{"compound": "intermetallic PtPd₄Ni₄", "space_group": "I4/mmm, no. 139", "system": "Fe_Ni, site fraction 1/12", "method": "GGA-PBEsol", "ΔE_sub [eV]": -0.56}
{"compound": "Ta3Mo4", "space_group": "R-3m", "method": "PET-OMat-S (machine-learned potential)", "elastic constant C44 [GPa]": 99.79, "νH": 0.334, "speed of sound (longitudinal, polycrystalline) [km/s]": 5.106, "transverse wave speed cT in a polycrystalline solid [km/s]": 2.548, "Debye temperature (elastic) [K]": 332.9}
{"compound": "TiSn2TaSe8", "space_group": "P2/m", "method": "r2SCAN+D3(BJ)", "average distance from Se to its 3 nearest neighbors [angstrom]": 2.655}
{"compound": "RbK₂I₃ (rubidium potassium iodide)", "space_group": "Immm, no. 71", "system": "Cs_K, site fraction 1/10", "method": "PET-MAD-S 1.6 (machine-learned potential)", "ΔE_sub [eV]": -0.04}
{"compound": "intermetallic Hf₆VZn₅", "space_group": "Cmmm, no. 65", "system": "(010) surface plane, 6.9 Å thick film", "method": "r²SCAN", "remark": "doubtful", "surface energy per unit area [J m⁻²]": 1.84}
{"compound": "Ag₂Zn₂TeO₆", "space_group": "C2/m, no. 12", "system": "(010) surface plane, 13.8 Å thick film", "method": "N12-SX", "calculated Eg (direct) [eV]": 2.313}
{"compound": "ZnTe (zinc telluride)", "space_group": "P6₄22, no. 181", "system": "Hg_Zn, site fraction 1/12", "method": "r²SCAN", "lattice constant a [angstrom]": 4.319, "c [angstrom]": 9.771, "average distance from the dopant site to its 4 nearest neighbors [angstrom]": 2.843, "relative change in volume per atom [%]": 1.788}
{"compound": "MnAl (manganese aluminum)", "space_group": "I4₁/amd, no. 141", "system": "(101) surface plane, 13.2 Å thick film", "method": "GGA-PBEsol", "net magnetic moment μ [μB per atom]": 1.37}
{"compound": "Ti4C3N", "space_group": "Pm-3m", "system": "S substituting for N, 1 in 4", "method": "GGA-PBEsol", "density of states within about 0.4 eV of the Fermi energy [states/eV per atom]": 0.272}
{"compound": "Ca₄OCl₆", "space_group": "P6₃mc, no. 186", "system": "S_O, site fraction 1/4", "method": "HSE", "calculated largest Eg near the Fermi energy [eV]": 5.525, "calculated HOMO-LUMO gap [eV]": 5.525}
{"compound": "W₃SeO₁₂", "space_group": "C2, no. 5", "method": "r²SCAN", "electron effective mass [m_0]": 0.70}
{"compound": "MgH₄O₂At₂", "space_group": "C2/m, no. 12", "system": "N_O, site fraction 1/8", "method": "HSE12", "remark": "doubtful", "calculated largest Eg near the Fermi energy [eV]": 2.169}
{"compound": "Sc₂CrF₈ (scandium chromium fluoride)", "space_group": "C2/m, no. 12", "system": "(110) surface plane, 5.1 Å thick film", "method": "r2SCAN+rVV10", "electron affinity [eV]": 3.96}
{"compound": "Sn₄Ge₃Si₅", "space_group": "Pm, no. 6", "system": "Mg_Sn (next to 2 Si and 2 Sn), site fraction 1/8", "method": "r²SCAN", "calculated HOMO-LUMO gap [eV]": 0.000}
{"compound": "intermetallic Y₂Cu₃Al₂", "space_group": "C2/m, no. 12", "method": "r²SCAN", "average distance from Al to its 5 nearest neighbors [angstrom]": 2.586}
{"compound": "intermetallic Co₂AuSn₄", "space_group": "R3̄m, no. 166", "system": "Ni_Co, site fraction 1/8", "method": "r²SCAN", "ΔE_sub [eV]": -0.72}
{"compound": "Hf₂AlC MAX phase", "system": "(112̄0) surface plane, 8.1 Å thick film", "method": "GGA-PBEsol", "density of states within about 0.2 eV of the Fermi energy [states/eV per atom]": 0.722}
{"compound": "intermetallic RhPt₄", "space_group": "R3̄m, no. 166", "system": "Pd_Pt (next to 12 Pt), site fraction 1/28", "method": "GGA-PBEsol", "ΔE_sub [eV]": -0.11}
{"compound": "TiMo7", "space_group": "P4/mmm", "system": "neutral Ti vacancy, 32-atom cell", "method": "r²SCAN", "density of states within about 0.4 eV of the Fermi energy [states/eV per atom]": 0.645}
{"compound": "Ba₂Ir₂SO₃", "space_group": "Pm, no. 6", "method": "LAK", "density of states within about 0.4 eV of the Fermi energy [states/eV per atom]": 0.342}
{"compound": "Cs₂ZrO₃ (cesium zirconate)", "space_group": "Cmcm, no. 63", "system": "Ti_Zr, site fraction 1/6", "method": "r²SCAN", "calculated largest Eg near the Fermi energy [eV]": 4.304, "calculated HOMO-LUMO gap [eV]": 4.304}
{"compound": "NbV4Fe5", "space_group": "P4/mmm", "system": "(110) surface, 4.0 Å film", "method": "MS1", "remark": "doubtful: it includes the strain energy of another functional's geometry", "surface energy per unit area [J m⁻²]": 2.54}
{"compound": "ordered Ge₀.₅Si₀.₅O₂", "space_group": "Pc, no. 7", "method": "r²SCAN", "shortest nearest-neighbor distance [angstrom]": 1.612}
{"compound": "intermetallic NiCu₅Al₆", "space_group": "Cmmm, no. 65", "system": "(010) surface plane, 6.2 Å thick film", "method": "HSE", "work function [eV]": 4.68}